{"formula": "the reaction SiH3N(CH3)2* → SiH2N(CH3)2* + H* on Si-terminated NbSi2(10-12) precovered with 6.5 Br per nm²", "case": "1.53 nm² cell", "xc": "harmonic transition-state theory on optB88-vdW//rev-vdW-DF2", "remark": "the same calculation in rev-vdW-DF2 missed its lab check on clean surfaces' barriers; the surface itself rearranges; the layer rearranges into a higher form than its reference, and a lower one may exist; getting through the layer probably has a higher barrier; may be too fast, as any rise to the separated fragments isn't counted", "log10 of the forward rate constant in s⁻¹ (200 °C)": 2.1, "log10 of the forward rate constant in s⁻¹ (300 °C)": 3.3, "log10 of the forward rate constant in s⁻¹ (400 °C)": 4.1, "log10 of the reaction probability per collision from the gas (300 °C, if the layer doesn't block it)": -8.3}
{"formula": "β-Ga₂O₃", "sg": "C2/m", "case": "sulfur-vacancy pair (S_O–V_Ga), 4 O around the Ga site (mean 1.84 Å) and 3 Ga around the O site (mean 1.87 Å), M = 0 μ_B for charge +3, 1 μ_B for charge +2", "xc": "HISS", "remark": "it has rearranged away from the named sites; the same atoms are lower as another defect; one charge is never the lowest (negative U); the host also self-traps holes; such barriers missed their lab check, and real ones can be far lower", "classical capture barrier from the configuration-coordinate curves (hole capture at charge +2) [eV]": 1.12}
{"formula": "luzonite Ga₃AlAs₄", "case": "strontium-for-gallium substitution, chemically ordered alloy", "xc": "DD-RSH-CAM", "remark": "a lower state may be missing; a further charge may be stable; this method missed its lab check", "highest stable charge [e]": 0.00, "lowest stable charge [e]": -1}
{"formula": "wurtzite Al0.75Sc0.25N with Zn on 2.08% of the cation sites and Hf on 2.08% of the cation sites", "case": "stress-free, one quasi-random Al34Sc12HfZnN48 cell, lowest unconstrained path found for polarization reversal in 48 formula units", "xc": "r2SCAN+rVV10", "remark": "not checked against measurements", "switching barrier [meV per formula unit]": 70.3}
{"formula": "monoclinic HfO₂(001) surface after amination, with 3.8 bridging NH₂ per nm² and 3.8 bridging OH per nm²", "case": "band of the O-H stretch of hydrogen-bonded OH bonded to two Hf and Mo (one mode per cell) at the reacting site after the step N-H* + MoO2Cl2 → N-MoO2Cl* + HCl, cell covering 1.1 square nanometres", "xc": "DFT (PBEsol)", "remark": "not checked against measurements; the product may have lower forms", "infrared intensity (per cell, field normal to the surface) [km/mol]": 3.3}
{"formula": "slab of Ge(110) whose top-layer atoms are each capped with one H", "case": "etch step (*Ge)(*GeH)2GeBr + H2O(g) → (*Ge)(*GeH)GeBr(OH) + *GeH2 (H2O breaking the Ge-Ge chain bond), computational cell spanning 1.36 nm² in the surface plane", "xc": "RPBE//r2SCAN+rVV10", "remark": "r2SCAN+rVV10 missed its lab check on barriers", "activation barrier (from the adsorbed state) [eV]": 2.84, "transition-state energy (relative to the separated reactants) [eV]": 2.80, "reverse barrier [eV]": 0.93}
{"formula": "amorphous SiO₂ (1.4 free OH nm⁻²)", "case": "one impact of a neutral 35 eV Ar atom, normal incidence, impact line 0.34 Å from an O atom 0.6 Å below the top and 1.46 Å from a Si atom 1.2 Å below the top, slab at 0 K, at peak force on the projectile", "xc": "PBEsol on r2SCAN geometries", "remark": "not checked against measurements; one trajectory, not a mean; a learned potential made the glass", "potential energy (relative to the slab at rest and the projectile far away) [eV]": 10.98}
{"formula": "zinc-blende ZnSe", "case": "phosphorus-for-selenium substitution, spin-polarized, total moment 1 μB at charge state 0 and 0 μB at charge state -1", "xc": "HSE06 hybrid DFT", "transition level above valence band (0/-1) [eV]": 0.35, "transition level below conduction band (0/-1) [eV]": 2.07, "expt.": "ZnSe (F-43m): defect level above the valence band 600 meV (for P, acceptor, anion site), defect level above the valence band 90 meV (for P, shallow acceptor, approximate)"}
{"formula": "non-crystalline In–Ga–Zn oxide with [In]:[Ga]:[Zn] = 1:3:2", "case": "Ga atom (bonded to 6 O; to 5 O without the defect; 2.40 Å from the defect) at interstitial H (charge -1; as a hydroxyl; nearest metals Ga at 2.4 Å, Zn at 2.5 Å, In at 2.6 Å, Zn at 2.8 Å and Zn at 2.8 Å)", "xc": "r2SCAN meta-GGA", "remark": "such values missed their lab check; a learned potential made the glass; metals trap two of the electrons, and in HSE06 such forms are almost never as stable as charge +1", "quadrupole coupling C_Q of ⁷¹Ga [MHz]": -12.7, "field-gradient asymmetry η": 0.11}
{"formula": "first-order saddle point on the gas-phase protolysis pathway from W(OH)Cl₅ + H₂O to W(OH)₂Cl₄ + HCl", "case": "singlet reaction channel", "xc": "ωB97X-D3(BJ)", "magnitude of the imaginary frequency [cm-1]": 752, "total Hirshfeld charge on the first reactant's atoms [e]": -0.04}
{"formula": "amorphous In-Ga oxide (In:Ga = 2:1)", "case": "O atom (bonded to 4 In; 3.80 Å from the defect) at an O vacancy (charge +2; the missing O was bonded to 2 In and 1 Ga; nearest metals In at 2.0 Å, In at 2.1 Å, Ga at 2.4 Å, In at 2.9 Å and Ga at 3.4 Å)", "xc": "r2SCAN meta-GGA", "remark": "such values missed their lab check; a learned potential made the glass; includes a lasting rearrangement of the glass", "quadrupole coupling C_Q of ¹⁷O [MHz]": 1.26, "field-gradient asymmetry η": 0.80}
{"formula": "amorphous Ga-Zn oxide (Ga:Zn = 1:1)", "case": "O atom (bonded to 1 Ga and 2 Zn; to 2 Ga and 2 Zn without the defect; 3.23 Å from the defect) at interstitial H (charge -1; as a hydroxyl; nearest metals Zn at 2.2 Å, Zn at 2.5 Å, Ga at 2.7 Å, Ga at 2.8 Å and Ga at 3.0 Å)", "xc": "LAK on r2SCAN geometries", "remark": "such values missed their lab check; a learned potential made the glass; metals trap two of the electrons", "quadrupole coupling C_Q of ¹⁷O [MHz]": -3.24}
{"formula": "VN", "sg": "Fm-3m", "case": "under [111] uniaxial tensile stress", "xc": "r2SCAN meta-GGA", "remark": "in r2SCAN the structure is unstable, or nearly so, even before it's strained", "distance between the V-N neighbours that the load stretches most (at 12.5% tensile strain) [Å]": 2.088, "distance between the V-N neighbours that the load stretches most (at 15% tensile strain) [Å]": 2.098, "distance between the V-N neighbours that the load stretches most (at 17.5% tensile strain) [Å]": 2.110, "distance between the V-N neighbours that the load stretches most (at 20% tensile strain) [Å]": 2.123, "distance between the V-N neighbours that the load stretches most (at 22.5% tensile strain) [Å]": 2.137, "distance between the V-N neighbours that the load stretches most (at 25% tensile strain) [Å]": 2.152}
{"formula": "monoclinic ZrO₂", "case": "carbon-strontium pair (C_O–Sr_Zr), charge +1, spin 1/2, on the O site with 3 Zr at a mean 2.09 Å, about C1 symmetry, nucleus: Zr with 6 O at 2.00 to 2.30 Å and 1 C at 2.43 Å, 2.43 Å from the atom with the most spin", "xc": "r2SCAN on HSE06 geometries", "remark": "this charge is never the stable one; the isotropic part is numerically unsure by about 3 MHz; the isotropic part lacks core polarization; in a test radical the isotropic part was over 25% off the all-electron value", "isotropic ⁹¹Zr hyperfine coupling a [MHz]": -23.9}
{"formula": "Ni₂Si", "sg": "Pnma", "case": "palladium-for-silicon substitution, rich limits from the elemental reference phases or the onset of spontaneous vacancy formation, neglecting secondary compound phases", "xc": "RPBE on r2SCAN geometries", "remark": "not checked against measurements", "solution energy (Ni-rich, Pd from bulk Pd) [eV]": 0.14, "solution energy (Si-rich, Pd from bulk Pd) [eV]": 1.68}
{"formula": "gaseous AlMe(Me-amd)", "case": "name: (N,N'-dimethylacetamidinato)(methyl)aluminium", "xc": "binary-encounter-Bethe (BEB) theory on G0W0 levels//ωB97X-D3(BJ)", "remark": "this method missed its lab check", "peak total electron-impact ionization cross section [Å²]": 22.6}
{"formula": "Ru₂Al₃", "sg": "I4/mmm", "case": "V_Ru–C complex, 4 Ru and 1 Al around C, one Al hop giving V_Al + Al_Ru, vacancy E_f included, C uptake from CH₄ with H₂ evolution, removed Ru relative to its elemental phase", "xc": "RPBE on rescaled r2SCAN geometries", "remark": "not checked against measurements", "solution energy (without zero-point energy) [eV]": 5.00, "solution energy (with zero-point energy from r2SCAN) [eV]": 4.45}
{"formula": "Si self-diffusion along the Σ19 (331)[1-10] symmetric tilt grain boundary in diamond-cubic Si", "case": "defect charge state 0", "xc": "DFT (PBEsol)", "remark": "not checked against measurements", "formation energy of the Si self-interstitial [eV]": 2.11}
{"formula": "amorphous Si₄₀O₇₀ (SiOₓ, x = 1.75)", "case": "one H2O molecule, at one cell's bottleneck, in a ring of 10 Si and 9 O atoms, centred 2.03 Å from the nearest atom of the undisturbed glass, closest contact H to O 1.68 Å, at the transition state", "xc": "r2SCAN+rVV10", "remark": "the glass is a bond-switching model", "harmonic wavenumber of the guest with the glass held still (7th highest mode) [cm-1]": 260, "harmonic wavenumber of the guest with the glass held still (8th highest mode) [cm-1]": 190}
{"formula": "β-Si3N4(0001) with 6.0 NH2 and 6.0 NH per nm², then modified (NH2 replaced by Br: 0.7 per nm²)", "case": "recoil ejection of Br from the surface, T = 0 K, cell area A = 1.50 nm², outward recoil ⊥ surface, Br bound to 1 surface Si, height −0.28 Å relative to the topmost atom", "xc": "HSE06 on r2SCAN geometries", "remark": "not checked against measurements", "frozen-atom removal energy (to take neutral Br far away with every atom frozen) [eV]": 4.25}
{"formula": "bare InP(110)", "case": "reaction Zn(C2H5)2(g) → ZnC2H5* + C2H5* (dissociative adsorption; ZnC2H5 goes to the P atom and C2H5 to the In atom) at two top atoms that face each other across a trough (bare In and bare P), calculated in a cell of 1.47 square nanometers", "xc": "transition-state theory on HSE06-D3(BJ)//r2SCAN+rVV10", "remark": "r2SCAN+rVV10 missed its lab check on barriers", "log10 of the rate constant of crossing the barrier in s⁻¹ (from the adsorbed state, 400 °C)": 11.6, "log10 of the rate constant of crossing the barrier in s⁻¹ (from the adsorbed state, 550 °C)": 11.9, "log10 of the rate constant of crossing the barrier in s⁻¹ (from the adsorbed state, 700 °C)": 12.1}
{"formula": "C-type Y₂O₃", "case": "iron-for-yttrium substitution, charge -1, spin 2, on the Y site with 6 O at a mean 2.28 Å, about Ci symmetry, nucleus: Fe with 6 O at 2.22 to 2.31 Å, part of the defect and with the most spin", "xc": "r2SCAN on HSE06 geometries", "remark": "transition-metal guests' couplings missed their lab check; the orbital term is left out, and may be large", "isotropic ⁵⁷Fe hyperfine coupling a [MHz]": -19.8, "axial ⁵⁷Fe hyperfine coupling b (A∥ = a + 2b) [MHz]": -4.86}
{"formula": "IrAl(110)/w-AlN(0001)/IrAl(110) heterostructure under short-circuit boundary conditions", "case": "8 cation planes thick, CsCl-type IrAl strained to fit the film, abrupt single-domain model, polarized from bottom to top, with one N vacancy in the outermost layer at the top interface, one per 83 Å², neutral cell", "xc": "r2SCAN+rVV10", "remark": "not checked against measurements; the electrode is strained by up to 5.8%", "distance from the emptied site to the nearest N (after relaxation) [Å]": 2.95, "distance from the emptied site to the nearest Ir (after relaxation) [Å]": 2.79, "distance from the emptied site to the nearest Al (after relaxation) [Å]": 1.68}
{"formula": "the reaction SiHCl3* → SiCl3* + H* on Si-terminated Mo3Si(110) precovered with 16.3 O per nm²", "case": "1.35 nm² cell", "xc": "harmonic transition-state theory on rev-vdW-DF2", "remark": "this method missed its lab check on clean surfaces' barriers; the surface itself rearranges; counts from the reactant's rearranged layer; the top may be too high, as its layer is in a higher form than the reactant's; the search may have missed a lower arrangement of the layer; may include a further rebuilding of the surface; only an estimate, as no saddle converged; may be too fast, as any rise to the separated fragments isn't counted", "log10 of the reaction probability per collision from the gas (300 °C, if the layer doesn't block it)": -10.9}